First-principles data

Within PBE+D3(BJ), ordered SnS₁.₅Se₀.₅ [Cm, #8] (under an applied pressure of 6 GPa) (remark: doubtful) is found to have a hole mass (harmonic mean over directions) of 0.672 m_e. Within optB88-vdW, NaLaTi₂O₆ (sodium lanthanum titanate) [P4/mmm, #123] (remark: doubtful) is found to have a hole mass (harmonic mean over directions) of 1.287 m_e.